First-principles data

Al₆B (space group Pmmm, #47), without spin polarization | r²SCAN | E_f: 0.06 eV atom⁻¹
CrB2C2 (space group Pnnm) | r²SCAN | E_f: -0.08 eV atom⁻¹
Cs₂SiSb₂ (space group Ibam, #72) | r²SCAN | E_f: -0.46 eV atom⁻¹
BiSnCl₅ (space group P2₁/c, #14) | r2SCAN+rVV10 | E_f: -1.21 eV atom⁻¹
KNa2Sc2TiSe6 (space group P31m) | r²SCAN | E_f: -1.70 eV atom⁻¹
GeTaN3 (space group C2/m) | r²SCAN | E_f: -0.67 eV atom⁻¹
Ag₂ZrTiN₂S₂ (space group Pm, #6) | r2SCANh | E_f: -1.16 eV atom⁻¹
SrCoMoN₃ (space group P1̄, #2) | r²SCAN | E_f: -0.55 eV atom⁻¹
Ce₃EuErN₅ (space group P1̄, #2) | r²SCAN | E_f: -1.69 eV atom⁻¹
Sr₃YScAs₄ (space group Pnma, #62) | r²SCAN | E_f: -1.43 eV atom⁻¹
LiGaSiSe₄ (space group I4̄, #82) | HSEsol | E_f: -0.81 eV atom⁻¹
MgV2O5 (space group Cmcm) | r²SCAN | E_f: -2.73 eV atom⁻¹
AuAlSi₂ (space group Cmc2₁, #36) | r²SCAN | E_f: -0.15 eV atom⁻¹
V₂AgAl (space group P4/nmm, #129) | r²SCAN | E_f: -0.17 eV atom⁻¹
Ra₂SiO₄ (space group C2/c, #15) | r²SCAN | E_f: -3.08 eV atom⁻¹
CrB₂ (chromium diboride) (space group R3̄m, #166) | r²SCAN | E_f: -0.33 eV atom⁻¹ [observed: CrB2 (hexagonal, P6/mmm): formation enthalpy -30 kcal/mol, or -0.434 eV/atom]
BeGe₅Sb₂ (space group P4̄m2, #115) | r²SCAN | E_f: 0.01 eV atom⁻¹
MnNbS₂ (space group R3m, #160) | r²SCAN | E_f: -1.01 eV atom⁻¹
Ru₂AgP₃ (space group Cmc2₁, #36), without spin polarization | r2SCAN+rVV10 | E_f: -0.51 eV atom⁻¹
MnAl₃Ge (space group Cm, #8) | r²SCAN | E_f: -0.03 eV atom⁻¹
Ba₂PdMoTe₄ (space group P4₂/mcm, #132) | r²SCAN | E_f: -0.91 eV atom⁻¹
Mg₂SiO₄ (magnesium orthosilicate) (space group Pnma, #62) | r²SCAN | E_f: -2.80 eV atom⁻¹ [observed: formation enthalpy -2178.5 kJ/mol, or -3.2255 eV/atom (forsterite, 298 K)]
Cu₆ZnSn (space group I4₁/amd, #141) | r²SCAN | E_f: 0.01 eV atom⁻¹
Ag3Ga2P3 (space group Cmc21) | r2SCAN+rVV10 | E_f: -0.04 eV atom⁻¹
RuPoBr₆ (space group P1̄, #2) | HSE06+D3 | E_f: -0.42 eV atom⁻¹
Ba₂AlAtO₆ (space group Fm3̄m, #225) | r²SCAN | E_f: -2.27 eV atom⁻¹
Ag₂Cu₂O₃ (space group I4₁/amd, #141) | r2SCAN+U | E_f: -0.55 eV atom⁻¹
La₂Tc₃O₉ (space group P3̄c1, #165) | r2SCANh | E_f: -2.50 eV atom⁻¹
BaCaMgTe3 (space group Cmcm) | r²SCAN | E_f: -1.67 eV atom⁻¹
Ir₆Ge (space group C2/m, #12) | r²SCAN | E_f: -0.03 eV atom⁻¹
BiSc₂F₃ (space group Cmcm, #63) | r2SCAN+rVV10 | E_f: -3.03 eV atom⁻¹
SrZnS₂ (space group C2/c, #15) | r²SCAN | E_f: -1.64 eV atom⁻¹